First-principles data

We ran rev-vdW-DF2 on rhombohedral Zr3SnSe8 [R-3m, no. 166] (remark: doubtful: it includes the strain energy of another functional's geometry) and found that its energy of mixing from SnSe2 and ZrSe2 in the R-3m structure is 40.95 meV/atom.